Calculated properties

Pd5Au4Ag2 (P-1), (010) surface, 14.5 Å film by r²SCAN => average nearest-neighbor distance 2.777 Å, slab thickness between the outermost nuclei 13.78 Å, separation of the closest pair of atoms 2.698 Å
CdSnO3 (R3c, rhombohedral), (11-20) facet, 5.5 Å film by HSE06 => average nearest-neighbor distance 2.044 Å, slab thickness between the outermost nuclei 4.688 Å, separation of the closest pair of atoms 1.970 Å
ScHfIr2 (P4/mmm, tetragonal), (1 1 0) facet, 8.8 Å film by r²SCAN => average nearest-neighbor distance 2.732 Å, slab thickness between the outermost nuclei 6.976 Å, separation of the closest pair of atoms 2.631 Å
Au6Sn2Bi (C2/c), (001) surface, 7.0 Å film by r²SCAN => average nearest-neighbor distance 2.782 Å, slab thickness between the outermost nuclei 6.083 Å, separation of the closest pair of atoms 2.721 Å
Ba2Ag3Se2S2 (I4/mmm, tetragonal), (1 0 0) facet, 4.8 Å film by GGA-PBEsol => average nearest-neighbor distance 2.673 Å, slab thickness between the outermost nuclei 7.275 Å, separation of the closest pair of atoms 2.414 Å
TaNiP (Pnma, orthorhombic), (0 1 0) facet, 7.1 Å film by r²SCAN => average nearest-neighbor distance 2.323 Å, slab thickness between the outermost nuclei 5.549 Å, separation of the closest pair of atoms 2.196 Å
MgNiSi (P4/nmm, tetragonal), (1 0 0) facet, 3.8 Å film by r²SCAN => average nearest-neighbor distance 2.323 Å, slab thickness between the outermost nuclei 2.226 Å, separation of the closest pair of atoms 2.231 Å
AgCu3 (P4/mmm, tetragonal), (1 1 0) facet, 5.7 Å film by r²SCAN => average nearest-neighbor distance 2.495 Å, slab thickness between the outermost nuclei 4.111 Å, separation of the closest pair of atoms 2.411 Å
In8Sn (I4/mmm, tetragonal), (0 0 1) facet, 7.5 Å film by r²SCAN => average nearest-neighbor distance 3.207 Å, slab thickness between the outermost nuclei 5.065 Å, separation of the closest pair of atoms 3.140 Å
WMo2Cr (P4mm, tetragonal), (1 1 0) facet, 4.3 Å film by r²SCAN => average nearest-neighbor distance 2.455 Å, slab thickness between the outermost nuclei 2.054 Å, separation of the closest pair of atoms 2.414 Å
Mg2Pt4Pd2B, film, in (101) orientation,, about 9 Å thick ({111} on the underlying cubic axes), with Hg for the outermost Mg by GGA-PBEsol => average nearest-neighbor distance 2.233 Å, distance between the outermost atomic planes 7.540 Å, nearest-neighbour separation between a substitutional atom and the host film 2.826 Å
Au2ZnAt4 (I-42m, tetragonal), (1 0 1) facet, 11.4 Å film by GGA-PBEsol => average nearest-neighbor distance 2.720 Å, slab thickness between the outermost nuclei 10.21 Å, separation of the closest pair of atoms 2.670 Å
Ca2Cu2AsSb (P-6m2), (11-20) surface, 6.4 Å film by r²SCAN => average nearest-neighbor distance 2.589 Å, slab thickness between the outermost nuclei 4.892 Å, separation of the closest pair of atoms 2.339 Å
BaTlAs (P3m1), (11-20) surface, 4.6 Å film by r²SCAN => average nearest-neighbor distance 3.109 Å, slab thickness between the outermost nuclei 4.227 Å, separation of the closest pair of atoms 2.915 Å
IrCoAl2, (110) film, about 10 Å thick, with Ge for the outermost Al by GGA-PBEsol => average nearest-neighbor distance 2.458 Å, distance between the outermost atomic planes 8.764 Å, nearest-neighbour separation between a substitutional atom and the host film 2.424 Å
ZrTiNb2N4 (P3m1, trigonal), (11-20) facet, 7.5 Å film by r²SCAN => average nearest-neighbor distance 2.082 Å, slab thickness between the outermost nuclei 6.206 Å, separation of the closest pair of atoms 1.948 Å